DFT results

[PBEsol on HSE06 geometries] α-Al2O3 in R-3c, Ag on Al's site, charge -1, spin 1/2, about C1 symmetry, nucleus: Al with 6 O at 1.82 to 2.01 Å, 2.83 Å from the atom with the most spin: ²⁷Al quadrupolar coupling constant = 1.87 MHz, net spin within the atom's Voronoi cell = -0.002 electrons
[HSE06 on r2SCAN+rVV10 geometries] tetragonal (P42/nmc) ZrO2:Mg with Mg at a cation-site fraction of 6.25% and compensating V_O at an O-site fraction of 3.12%, clamped to the polar phase's (111) plane at +2% biaxial strain, in its own lowest orientation, one quasi-random Zr30Mg2O62 cell (remark: the same calculation in r2SCAN+rVV10 missed its lab check; the tetragonal cell is distorted, and is tetragonal only on average): energy relative to the monoclinic film = -14.6 meV per formula unit
[HSE06 on r2SCAN geometries] amorphous indium gallium oxide with an atomic In:Ga ratio of 3:1, O atom (bonded to 4 In at 2.13 to 2.24 Å), defect-free, quenched sample 7 (remark: such values missed their lab check; a learned potential made the glass): ¹⁷O quadrupolar coupling constant C_Q = 2.89 MHz
[HSE06 on r2SCAN+rVV10 geometries] polar orthorhombic (Pca21) ZrO2 with Ge on 6.25% of the cation sites and Ti on 6.25% of the cation sites, stress-free, one quasi-random Zr28Ge2Ti2O64 cell, uniform polarization reversal with oxygen crossing the cation planes, through Pbcm (remark: not checked against measurements; the polar phase is strongly distorted): polarization reversal barrier = 176.5 meV per formula unit
[DD-RSH-CAM] Zn4SeS3 in P-43m, interstitial Ru, an ordered alloy (remark: a lower state may be missing; less sure for a partly filled d or f shell; this method missed its lab check): ε(2+/1+) − Ev = 1.62 eV, Ec − ε(2+/1+) = 2.09 eV, ε(1+/0) − Ev = 2.49 eV, Ec − ε(1+/0) = 1.22 eV
[B3LYP-D4/C-PCM with no outer waters] Cd(C2O4)2(H2O)2²⁻ (aq), distorted octahedral, singlet, ligand bound by 4 carboxyl O; ligand, in any protonation state: oxalate: shortest Cd–ligand bond distance among the carboxyl O donors = 2.277 angstrom, d_max(Cd–O_carboxyl) = 2.297 angstrom, r(Cd–O_water) = 2.403 angstrom
[RPBE//r2SCAN+rVV10] 2×2 Ga adatom structure of clean GaN(000-1), reaction SiH2Cl2(g) → SiH2Cl* + Cl* (dissociative adsorption; SiH2Cl goes to the N rest atom and Cl to the Ga adatom) at an adatom and the nearest rest atom (bare Ga and bare N), 1.05 nm² cell (remark: not checked against measurements): adsorption energy before reaction (negative if bound) = 0.02 eV, energy of the product relative to the separated reactants = -2.37 eV
[r2SCAN ΔSCF on r2SCAN+rVV10 geometries] bare diamond(100), with symmetric dimers (2×1), O atom (bonded to H and C) of intact adsorbed acetic acid, coverage 0.99 per nm² (remark: not checked against measurements; a lower magnetic state wasn't used; at best metastable, as a reacted form is lower): ΔEB(O 1s) referenced to gas-phase AcOH (O bonded to H and C) = -2.45 eV, initial-state O 1s binding-energy shift referenced to O with H and C neighbors in gas-phase AcOH = -0.44 eV, final-state contribution to the O 1s core-level shift vs. gas-phase AcOH O bonded to H and C = -2.01 eV
[r2SCAN meta-GGA] amorphous indium zinc oxide with an atomic In:Zn ratio of 1:2, O atom (bonded to 3 In and 2 Zn at 2.11 to 2.32 Å), defect-free, quenched sample 5 (remark: such values missed their lab check; a learned potential made the glass): ¹⁷O quadrupolar coupling constant C_Q = -2.17 MHz, quadrupolar asymmetry parameter ηQ = 0.81
[rev-vdW-DF2] bare m-ZrO2(001) surface, ordered monolayer of the sulfonic acid C12H26O3S (R-SO3H → RSO3* + H*, R = dodecyl, H* on a surface anion), 3.73 molecules per nm², 1 per cell (remark: this kind of calculation missed its lab check; such tilts were far too large): cant angle of the chains from the surface normal = 49 degrees
[r2SCAN+rVV10] α-cristobalite SiO2(101) with 4.9 single silanols per nm², reaction O-H* + SiF4 → O-SiF3* + HF (first ligand exchange), 1.63 nm² cell: ZPE contribution to Ea (from the adsorbed state) = -0.05 eV, vibrational zero-point contribution to the saddle-point energy relative to the reactants at infinite separation = -0.03 eV, ZPE contribution to the adsorption energy of the intact reactant = 0.03 eV, zero-point energy correction to the reaction energy (separated reactants to separated products) = -0.08 eV
[GGA-PBEsol] monolayer SnSiSeTe adopting the SnS structure, with Si and Te located above Sn and Se, relaxed from a polar start (remark: not checked against measurements; another form is lower than the polar one): lattice constant along the armchair direction = 4.224 angstrom, zigzag lattice constant = 4.144 angstrom, thickness between the outermost atomic planes = 2.86 angstrom, polar shift of the metal sublattice along the armchair direction = 0.193 angstrom, 2D in-plane polarisation = 246 pC/m, change in electrostatic potential from the vacuum below to the vacuum above = -0.527 V
[PBE0-D3(BJ) on r2SCAN+rVV10 geometries] amorphous Hf2Si2O5N2, one Ar atom, at one cell's lowest site, centred 2.55 Å from the nearest atom of the undisturbed glass, closest contact Ar to O 2.77 Å (remark: not checked against measurements; a learned potential made the glass): binding energy of the dissolved species in the host (free gas as zero, negative if bound) = 0.94 eV
[RPBE on r2SCAN+rVV10 geometries] a shorted capacitor of wurtzite Al0.67Sc0.33N (0001) on Al(111) and under Ru(0001), 8 cation planes thick, ordered alloy with zigzag chains of the rarer cation, fcc Al and hcp Ru strained to fit the film, abrupt single-domain model, at the bottom electrode (remark: the same calculation in r2SCAN+rVV10 missed its lab check; an electrode reconstructed; includes any change in the interface's bonding): electron barrier with polarization pointing away from the electrode minus that with it pointing toward the electrode = 0.09 eV
[r2SCAN+rVV10] H-terminated Si(110) (apart from the reaction site), band of the O-H stretch of OH bonded to Si (one mode per cell) at the reacting site after the step H2O(g) → OH* + H* (at two bonded surface atoms (bare Si and bare Si)), 1.3 nm² cell (remark: the product may have lower forms): vibrational frequency in the harmonic approximation = 3747 cm^-1, 0→1 transition wavenumber (Morse oscillator estimate) = 3549 cm^-1, ω_harm (D in place of H) = 2728 cm^-1
[HSE06 at r2SCAN's lattice] magnesia, pair made of a substitutional F impurity at the O site and a substitutional B impurity at the Mg site, charge -1, C1 but nearly Cs symmetry: B–O bond length at the defect = 1.402 angstrom, ⟨d(F–Mg)⟩ over 2 Mg neighbors of the defect F = 1.906 angstrom
[harmonic transition-state theory on RPBE//rev-vdW-DF2] reaction Ni(dmap)2* → Ni(CH3N(CH3)CH2C(CH3)O)(dmap)* + H* on Ni/Si-terminated NiSi(111) precovered with 2.6 H per nm², 1.54 nm² cell, dmap: 1-dimethylamino-2-propoxide (remark: the layer rearranges into a higher form than its reference, and a lower one may exist; may be too fast, as any rise to the separated fragments isn't counted): log10 k_fwd (s⁻¹) at 200 °C = -6.6, log10 k_fwd (s⁻¹) at 300 °C = -3.2, log10 k_fwd (s⁻¹) at 400 °C = -0.8, base-10 logarithm of the reaction probability per incident gas molecule at 300 °C, if not blocked by the layer = -5.0
[optB88-vdW//rev-vdW-DF2] MoF5 on the CH3-modified Mo3Si(110) slab (silicon termination, initial CH3 surface density 5.9 per nm²), 1.35 nm² cell (remark: the same calculation in rev-vdW-DF2 missed its lab check on clean surfaces; the layer rearranges into a higher form than its reference, and a lower one may exist; an adsorbed state may be short-lived): change in adsorbate binding energy from the clean surface (positive = weakened, negative = strengthened) = 0.79 eV
[DFT-LDA] defective BaZrO3 in the perovskite structure with 1 O vacancy and 1 Zr-site Zn per 8 f.u., lowest arrangement found, stress-free, space group Cm, pseudocubic axes a ≤ b ≤ c (remark: not checked against measurements; the cell is polar, so this may be a frozen ferroelectric's response; includes local shifts around the defects): polarization estimated from nominal ionic charges = 5.5 μC/cm2
[rev-vdW-DF2] Si3H8* → SiH3SiH2SiH2* + H* on CoSi(100) (Co/Si-terminated) with 0.6 nm⁻² of preadsorbed 1,4-diisopropyl-1,4-diazabutadiene, 1.56 nm² cell, iPr-dad: 1,4-diisopropyl-1,4-diazabutadiene (remark: this method missed its lab check on clean surfaces' barriers; an adsorbed state may be short-lived): activation energy of the reverse reaction from the separately adsorbed products = 0.89 eV
[DFT-LDA] perovskite SrTiO3 with 3 Nd for Sr and 3 Al for Ti in 8 formula units, one quasi-random cell, stress-free, space group P1, pseudocubic axes a ≤ b ≤ c (remark: not checked against measurements): lattice parameter a = 3.784 angstrom, unit cell parameter b = 3.791 angstrom, c-axis lattice constant = 3.828 angstrom, cell volume divided by the number of formula units = 54.90 Å^3, average M–X–M angle between connected octahedra = 166.5 degrees, maximum absolute deviation of the lattice angles α, β, γ from 90° = 0.3 degrees
[r2SCAN meta-GGA] amorphous mixed oxide of indium, gallium and zinc in the atomic proportions 3:2:1, O atom (bonded to 1 In and 2 Ga at 1.86 to 2.26 Å), defect-free, quenched sample 7 (remark: such values missed their lab check; a learned potential made the glass): ¹⁷O quadrupolar coupling constant C_Q = 4.35 MHz, quadrupolar asymmetry parameter ηQ = 0.38
[r2SCAN meta-GGA] amorphous gallium zinc oxide with an atomic Ga:Zn ratio of 1:5, Zn atom (bonded to 4 O; 3.92 Å from the defect) at an O vacancy holding one H (charge -1; as H on metal; the missing O was bonded to 1 Ga and 3 Zn; nearest metals Ga at 1.6 Å, Zn at 1.8 Å, Zn at 2.1 Å, Zn at 2.7 Å and Ga at 3.2 Å) (remark: such values missed their lab check; a learned potential made the glass; metals trap two of the electrons, and in HSE06 such forms are almost never as stable as charge +1; the sign means little, as η is near 1): nuclear quadrupole coupling constant C_Q of ⁶⁷Zn = -22.1 MHz, quadrupolar asymmetry parameter ηQ = 0.97
[ωB97M-V with measured sublimation enthalpies] reaction MoCp2Cl2(g) + 2 Al(CH3)3(g) → Mo(s) + 2 Al(CH3)2Cl(g) + 2 CpH(g) + 1/2 CH3CCH(g) + 1/2 CH4(g) (remark: this method missed its lab check): ΔrH(298 K) = -0.93 eV